Computed values

DFT-HSE06 gives near-interfacial Si-site C in the SiO2/4H-SiC(11-20) system (distance to interface 2 = 2.0 Å, in a-SiO2, nearest neighbors 1 × C, 3 × O) (remark: one site in one model; one charge is only metastable; includes a wider rearrangement of the stack; not converged with the cell's size; its depth differs with its charge; this method missed its lab check) a defect level (0/-1) above EV of 4H-SiC of 3.26 eV, an ε(0/-1) relative to the conduction band minimum of 4H-SiC, measured downward of -0.13 eV, a thermodynamic charge-state transition energy (0/-1) measured from the valence band top of amorphous SiO2 of 5.41 eV, a conduction band minimum of amorphous SiO2 minus the (0/-1) charge transition level of 2.06 eV, a defect level (-1/-2) above EV of 4H-SiC of 3.15 eV and an ε(-1/-2) relative to the conduction band minimum of 4H-SiC, measured downward of -0.01 eV.